Calculated properties

NbSbTi [I4/mmm] was studied in r²SCAN, where its mean density of states in a window of roughly ±0.2 eV centred on EF equals 0.667 states/eV per atom.